YIrGe2 (Immm) / HSE06+SOC / σa/τ (undoped, 300 K) 420 ×10¹⁸ per Ω m s / σa/τ (undoped, 600 K) 420 ×10¹⁸ per Ω m s / σa/τ (undoped, 900 K) 420 ×10¹⁸ per Ω m s / σb/τ (undoped, 300 K) 85 ×10¹⁸ per Ω m s / σb/τ (undoped, 600 K) 87 ×10¹⁸ per Ω m s / σb/τ (undoped, 900 K) 90 ×10¹⁸ per Ω m s